First-principles data

## interstitial F at the coincidence interface of Al3Sc(111) with O-terminated α-quartz SiO2(0001), one solute atom per 0.87 nm², matched at 3:4 surface cells, rotated by 30°, SiO2 strained by 1.7% and 1.7%
DFT-r2SCAN results
remark: not checked against measurements; an idealized interface, with no sites tried inside the SiO2; the partner has distorted; a lower structure may exist; the conductor would break within itself first; the fracture surfaces are metastable; the bare oxygen-rich face may have a lower form
E_seg^FS, interstitial solute from bulk Al₃Sc to the Al₃Sc fracture surface (negative = bound): -3.26 eV

## carbon incorporated interstitially at the coincidence phase boundary between (111)-oriented Al₃Sc and (0001)-oriented ruthenium, one solute per 0.87 nm² of interface, lattice-matched at 3:13 surface cells with a 16.1° twist, mismatch strain of 2.7% and 2.7% taken up by Ru
DFT-r2SCAN results
remark: not checked against measurements; an idealized interface, with no sites tried inside the Ru; the conductor would break within itself first
E_seg^FS, interstitial solute from bulk Al₃Sc to the Al₃Sc fracture surface (negative = bound): -0.67 eV

## interstitial N at the metastable form of the coincidence interface of Al3Sc(111) with N-terminated wurtzite AlN(000-1), A = 1.16 nm² per solute, coincidence lattice of 4:13 surface meshes, azimuthal rotation 13.9°, AlN strained by 3.2% and 3.2%
DFT-r2SCAN results
remark: not checked against measurements; an idealized interface, with no sites tried inside the AlN; the clean interface may be only metastable; the fracture surfaces are metastable; the conductor would break within itself first; includes a transfer of charge that parted faces wouldn't have
ΔEFS of an interstitial solute, bulk Al₃Sc site to AlN fracture surface (negative if bound): 0.34 eV